When ordered In₀.₅Al₀.₅ (R3̄m) is calculated with DFT-PBE, the wavenumber of the lowest-lying optical phonon at the Brillouin zone centre (negative if imaginary) is 48.71 1/cm.

When ordered HgSe₀.₂₅Te₀.₇₅ (P3m1) is calculated with SevenNet-l3i5 (machine-learned potential), the wavenumber of the lowest-lying optical phonon at the Brillouin zone centre (negative if imaginary) is 17.43 1/cm.

We ran PW91 on wurtzite Si₀.₅Ge₀.₅ (P6₃mc) (under uniaxial strain of -2.25% in the [11̄00] direction) and found that its wavenumber of the lowest-lying optical phonon at the Brillouin zone centre (negative if imaginary) is 69.45 1/cm.

We ran DFT-PBEsol on ordered In₀.₈Al₀.₂N (I4/mmm) and found that its wavenumber of the lowest-lying optical phonon at the Brillouin zone centre (negative if imaginary) is -235.6 1/cm.

We ran GFN1-xTB (tight binding) on SnGe3 (P63mc) (-1% biaxial strain in the (0001) plane) and found that its wavenumber of the lowest-lying optical phonon at the Brillouin zone centre (negative if imaginary) is 22.96 1/cm.

We ran DFT-PBE on Sc4InAlN6 (C2/m) (+2% uniaxial strain along [001], other dimensions held) and found that its wavenumber of the lowest-lying optical phonon at the Brillouin zone centre (negative if imaginary) is 125.0 1/cm.

We ran DFT-PBEsol on 4H diamond (C) (P63/mmc) and found that its wavenumber of the lowest-lying optical phonon at the Brillouin zone centre (negative if imaginary) is 388.2 1/cm, its mean electronic dielectric constant ε∞ is 5.860, its polarization-averaged long-wavelength refractive index is 2.421 and its birefringence (ne − no) is 0.045. Experiment gives C (4-coordinated C) a refractive index of 2.42 (at 589 nm). Experiment gives C (diamond, Fd-3m) an electronic permittivity of 5.66 (square of optical refractive index). Experiment gives C (graphite, P63/mmc) a size of the birefringence of 0.5 (single crystal).

When HfTiC (R3m) is calculated with MACE-MPA-0 (machine-learned potential), the wavenumber of the lowest-lying optical phonon at the Brillouin zone centre (negative if imaginary) is 156.8 1/cm.

We ran PBE+D3(BJ) on 1T-SnSe2 (P-3m1) (+2.25% uniaxial strain along [11-20]) and found that its wavenumber of the lowest-lying optical phonon at the Brillouin zone centre (negative if imaginary) is 123.8 1/cm.

When YSn₃ (Fm3̄m) (at 3 gigapascals) is calculated with PET-OMat-S (machine-learned potential), the wavenumber of the lowest-lying optical phonon at the Brillouin zone centre (negative if imaginary) is 76.88 1/cm.

When ErAuAl (F4̄3m) is calculated with DFT-PBE, the wavenumber of the lowest-lying optical phonon at the Brillouin zone centre (negative if imaginary) is 105.7 1/cm.

We ran PET-OMat-S (machine-learned potential) on CuAlSiSe₄ (I4̄) (-3% equibiaxial strain in (001)) and found that its wavenumber of the lowest-lying optical phonon at the Brillouin zone centre (negative if imaginary) is 74.52 1/cm.

When LiBaAs (P6̄m2) is calculated with DFT-PBEsol, the wavenumber of the lowest-lying optical phonon at the Brillouin zone centre (negative if imaginary) is 78.25 1/cm.

When In2Al2AsSb3 (Pmm2) (-1.6% biaxial strain in the (100) plane) is calculated with DFT-PBEsol, the wavenumber of the lowest-lying optical phonon at the Brillouin zone centre (negative if imaginary) is 35.00 1/cm.

When InGa₄AlSb₆ (Cm) is calculated with PET-OMat-S (machine-learned potential), the wavenumber of the lowest-lying optical phonon at the Brillouin zone centre (negative if imaginary) is 36.69 1/cm.

When Cd₂HgSSe₂ (I4̄m2) is calculated with DFT-PBE, the wavenumber of the lowest-lying optical phonon at the Brillouin zone centre (negative if imaginary) is 25.82 1/cm.